Calculated properties

## (CH3)3CN* adlayer on ε-TaN(10-11) (N termination), surface cell area 1.96 nm²
rev-vdW-DF2 results
work function (2.0 per nm²): 3.48 eV
mean Bader charge per adsorbate (2.0 per nm²): -0.99 e
work function (2.6 per nm²): 3.33 eV
mean Bader charge per adsorbate (2.6 per nm²): -1.00 e
work function (3.1 per nm²): 3.38 eV
mean Bader charge per adsorbate (3.1 per nm²): -0.98 e

## free-standing graphene with a single C vacancy, at 2% biaxial tension, supercell containing 71 atoms, periodic in-plane
r2SCAN+rVV10 results
work function: 4.54 eV

## cubic zirconium nitride (space group #225), unsupported nanowire of diameter 0.44 nm with its axis along [111], made, Zr5N5 per period, 10 atoms in total
RPBE on rescaled r2SCAN geometries results
remark: this method missed its lab check on elements' work functions; counted from a Fermi level inside its gap
work function: 2.90 eV

## an adlayer of SiF on Si-terminated IrSi(011) (axes b < a < c), 1.57 nm² cell
rev-vdW-DF2 results
work function (0.6 per nm²): 5.06 eV
mean Bader charge per adsorbate (0.6 per nm²): 0.65 e
work function (2.5 per nm²): 5.26 eV
mean Bader charge per adsorbate (2.5 per nm²): 0.61 e
work function (5.1 per nm²): 5.47 eV
mean Bader charge per adsorbate (5.1 per nm²): 0.57 e

## Os lattice-matched in-plane to an Rh(100) substrate, 3-ML overlayer
r2SCAN+rVV10 results
work function: 5.39 eV
shortest distance from the first layer to substrate Rh: 2.66 Å
Bader charge per atom of the first layer: 0.05 e
magnitude of the top layer's Hirshfeld spin moment per atom: 0.00 μB
top layer's d-band centre relative to the Fermi level: -1.63 eV

## an adlayer of atomic Cl on Si-terminated C49-TiSi2(021) (axes a < c < b), 1.36 nm² cell
rev-vdW-DF2 results
remark: the surface itself rearranges; at best metastable in rev-vdW-DF2; lies above a mixture of thinner and denser layers in rev-vdW-DF2; may be far too high, as forms that rebuild the surface were set aside
work function (11.8 per nm²): 5.54 eV
mean Bader charge per adsorbate (11.8 per nm²): -0.68 e

## one Zr atom on free-standing graphene with a divacancy whose 4 rim atoms are replaced by N, where it lands, in a periodic sheet of 70 atoms
r2SCAN+rVV10 results
work function (on the atom's side): 3.66 eV

## an adlayer of CH3 on Pt(111), 1.29 nm² cell
rev-vdW-DF2 results
work function (0.8 per nm²): 5.71 eV
mean Bader charge per adsorbate (0.8 per nm²): 0.01 e
work function (3.1 per nm²): 5.20 eV
mean Bader charge per adsorbate (3.1 per nm²): -0.02 e
work function (4.7 per nm²): 4.99 eV
mean Bader charge per adsorbate (4.7 per nm²): -0.03 e